{"compound": "Ga2NAs", "space_group": "P3m1", "system": "under biaxial strain of -1.2% in the (0001) plane", "method": "r2SCAN meta-GGA", "strain along the (0001) plane normal [%]": 0.633}
{"compound": "ScCu2InO4", "space_group": "P-3m1", "system": "-2% biaxial strain in the (0001) plane", "method": "GGA-PBE", "strain along the (0001) plane normal [%]": 1.144}
{"compound": "Zn2SeTe", "space_group": "R3m", "system": "-3% biaxial strain in the (0001) plane", "method": "GGA-PBE", "strain along the (0001) plane normal [%]": 1.841}
{"compound": "CuInP2Se6", "space_group": "P-31c", "system": "under biaxial strain of +1.5% in the (0001) plane", "method": "PBE+D3(BJ)", "strain along the (0001) plane normal [%]": -0.947}
{"compound": "ordered In0.25Ga0.75Se", "space_group": "P3m1", "system": "under biaxial strain of -1% in the (0001) plane", "method": "PBE+D3(BJ)", "strain along the (0001) plane normal [%]": 0.617}
{"compound": "Mg6S4TeSe", "space_group": "P3", "system": "under biaxial strain of -1.2% in the (0001) plane", "method": "GGA-PBEsol", "strain along the (0001) plane normal [%]": 1.258}
{"compound": "MnVN2Br2", "space_group": "P-6m2", "system": "under biaxial strain of +1.5% in the (0001) plane", "method": "rev-vdW-DF2", "strain along the (0001) plane normal [%]": -1.273}
{"compound": "Sn2GeSe3", "space_group": "P-3m1", "system": "under biaxial strain of -0.75% in the (0001) plane", "method": "GGA-PBE", "strain along the (0001) plane normal [%]": 0.700}
{"compound": "MnTe", "space_group": "P6_3/mmc", "system": "under biaxial strain of -1.2% in the (0001) plane", "method": "DFT-LDA", "strain along the (0001) plane normal [%]": 0.842}
{"compound": "β-WSi2", "system": "under biaxial strain of +1.6% in the (0001) plane", "method": "GGA-PBE", "strain along the (0001) plane normal [%]": -1.074}
{"compound": "NbSbBr", "space_group": "P3m1", "system": "under biaxial strain of +1% in the (0001) plane", "method": "PBE+D3(BJ)", "strain along the (0001) plane normal [%]": -0.622}
{"compound": "wurtzite GaSb", "space_group": "P63mc", "system": "+2.4% biaxial strain in the (0001) plane", "method": "GGA-PBEsol", "strain along the (0001) plane normal [%]": -1.035}
{"compound": "Sc2GeSb2Se7", "space_group": "P-3m1", "system": "under biaxial strain of +0.75% in the (0001) plane", "method": "rev-vdW-DF2", "strain along the (0001) plane normal [%]": -0.578}
{"compound": "ordered In0.25Ga0.75Se0.5S0.5", "space_group": "P3m1", "system": "under biaxial strain of -1.5% in the (0001) plane", "method": "PBE+D3(BJ)", "strain along the (0001) plane normal [%]": 0.841}
{"compound": "TiMoS2Te2", "space_group": "P-6m2", "system": "under biaxial strain of -1.5% in the (0001) plane", "method": "PBE+D3(BJ)", "strain along the (0001) plane normal [%]": 1.089}
{"compound": "TiS2", "space_group": "P-3m1", "system": "+1.5% biaxial strain in the (0001) plane", "method": "PBE+D3(BJ)", "strain along the (0001) plane normal [%]": -0.600}
{"compound": "ordered In0.5Ga0.5P0.5Sb0.5", "space_group": "R3m", "system": "under biaxial strain of -0.5% in the (0001) plane", "method": "GGA-PBEsol", "strain along the (0001) plane normal [%]": 0.273}
{"compound": "α-quartz SiO2", "space_group": "P3_221", "system": "under biaxial strain of -1% in the (0001) plane", "method": "GGA-PBE", "strain along the (0001) plane normal [%]": 0.178}
{"compound": "GaAlO3", "space_group": "R3m", "system": "under biaxial strain of +1% in the (0001) plane", "method": "GGA-PBEsol", "strain along the (0001) plane normal [%]": -0.588}
{"compound": "Hf3V3Al6C10", "space_group": "P-3m1", "system": "under biaxial strain of -2.25% in the (0001) plane", "method": "GGA-PBEsol", "strain along the (0001) plane normal [%]": 1.425}
{"compound": "Sn4S5Se3", "space_group": "P3m1", "system": "+2.4% biaxial strain in the (0001) plane", "method": "PBE+D3(BJ)", "strain along the (0001) plane normal [%]": -2.149}
{"compound": "ordered Mg0.5Zn0.5O", "space_group": "P3m1", "system": "under biaxial strain of -2.4% in the (0001) plane", "method": "GGA-PBEsol", "strain along the (0001) plane normal [%]": 1.794}
{"compound": "BeGeS3", "space_group": "R3m", "system": "-1.6% biaxial strain in the (0001) plane", "method": "PBE+D3(BJ)", "strain along the (0001) plane normal [%]": 0.597}
{"compound": "ordered Sn0.1Ge0.1Si0.8", "space_group": "R3m", "system": "under biaxial strain of -0.75% in the (0001) plane", "method": "GGA-PBE", "strain along the (0001) plane normal [%]": 0.342}
{"compound": "ScGe2SbTe5", "space_group": "P3m1", "system": "under biaxial strain of -1% in the (0001) plane", "method": "rev-vdW-DF2", "strain along the (0001) plane normal [%]": 0.775}
{"compound": "NbWSe3Te", "space_group": "P3m1", "system": "+2.25% biaxial strain in the (0001) plane", "method": "PBE+D3(BJ)", "strain along the (0001) plane normal [%]": -0.902}
{"compound": "BaSr2Cl6", "space_group": "P-6", "system": "under biaxial strain of -3% in the (0001) plane", "method": "r2SCAN meta-GGA", "strain along the (0001) plane normal [%]": 3.026}
{"compound": "LiZr4N4Cl4", "space_group": "R-3m", "system": "under biaxial strain of -0.75% in the (0001) plane", "method": "PBE+D3(BJ)", "strain along the (0001) plane normal [%]": 0.517}
{"compound": "In2AsSb", "space_group": "P3m1", "system": "+3% biaxial strain in the (0001) plane", "method": "GGA-PBE", "strain along the (0001) plane normal [%]": -1.444}
{"compound": "ordered K0.5Na0.5I", "space_group": "R-3m", "system": "under biaxial strain of -1.5% in the (0001) plane", "method": "GGA-PBEsol", "strain along the (0001) plane normal [%]": 1.502}
{"compound": "W2MoO9", "space_group": "P-3m1", "system": "under biaxial strain of +3.6% in the (0001) plane", "method": "GGA-PBE", "strain along the (0001) plane normal [%]": -4.078}
{"compound": "ordered W0.5Mo0.5O2", "space_group": "P-6m2", "system": "under biaxial strain of -3% in the (0001) plane", "method": "PBE+D3(BJ)", "strain along the (0001) plane normal [%]": 1.023}